gas-phase dissociative electron attachment e⁻ + AlCl(SMe) → Al(SMe)⁻ + Cl by CCSD(T)//ωB97X-D3(BJ) (remark: not checked against measurements) -> thermodynamic threshold (T = 0 K) 2.92 eV
the gas-phase ion-pair formation e⁻ + InMe(OiPr) → In(OiPr)⁺ + CH3⁻ + e⁻ by ωB97M-V//ωB97X-D3(BJ) (remark: not checked against measurements) -> thermodynamic threshold (T = 0 K) 8.80 eV
gas-phase ion-pair formation e⁻ + Hf(vinyl)Cl3 → HfCl3⁺ + C2H3⁻ + e⁻ by PBE0-D3(BJ)//ωB97X-D3(BJ) (remark: not checked against measurements) -> thermodynamic threshold (T = 0 K) 10.88 eV
gas-phase dissociative electron attachment e⁻ + SiEtCl3 → SiCl3⁻ + C2H5 by r2SCAN-D4//ωB97X-D3(BJ) (remark: not checked against measurements) -> thermodynamic threshold (T = 0 K) 0.81 eV
the gas-phase ion-pair formation e⁻ + RhCp(C4H6) → Rh(C4H6)⁺ + Cp⁻ + e⁻, ligand: butadiene by PBE0-D3(BJ)//ωB97X-D3(BJ) (remark: not checked against measurements) -> thermodynamic threshold (T = 0 K) 8.79 eV
gas-phase reaction e + SnH(OH)<sub>2</sub> → OH⁺ + SnH(OH) + 2e by B2GP-PLYP-D3(BJ)//ωB97X-D3(BJ) (remark: not checked against measurements) -> thermodynamic threshold (T = 0 K) 15.26 eV
gas-phase dissociative electron attachment e⁻ + Cu(acac)(CO) → Cu(CO)⁻ (as loosely held pieces) + acac, acac: acetylacetonato by r2SCAN-D4//ωB97X-D3(BJ) (remark: not checked against measurements; a ground state's spin is unsure) -> thermodynamic threshold (T = 0 K) 4.16 eV
dissociative attachment process e + MoBr(CO) → Br⁻ + Mo(CO) in the gas phase by B2GP-PLYP-D3(BJ)//ωB97X-D3(BJ) (remark: not checked against measurements) -> thermodynamic threshold (T = 0 K) 1.09 eV
gas-phase dissociative electron attachment e⁻ + Zr(NMe2)(OH)2 → Zr(NMe2)(OH)⁻ + OH by r2SCAN-D4//ωB97X-D3(BJ) (remark: not checked against measurements) -> thermodynamic threshold (T = 0 K) 5.26 eV
gas-phase dissociative ionization e⁻ + RhMe(CO)2 → Rh(CO)2 + CH3⁺ + 2 e⁻ by r2SCAN-D4//ωB97X-D3(BJ) (remark: not checked against measurements) -> thermodynamic threshold (T = 0 K) 12.34 eV
the gas-phase dissociative ionization e⁻ + SiCl3(NCO) → SiCl2(NCO) + Cl⁺ + 2 e⁻ by PBE0-D3(BJ)//ωB97X-D3(BJ) (remark: not checked against measurements) -> thermodynamic threshold (T = 0 K) 17.60 eV
the gas-phase dissociative ionization e⁻ + RuCl2(CO) → RuCl(CO) + Cl⁺ + 2 e⁻ by CCSD(T)//ωB97X-D3(BJ) (remark: not checked against measurements; a ground state's spin is unsure) -> thermodynamic threshold (T = 0 K) 16.23 eV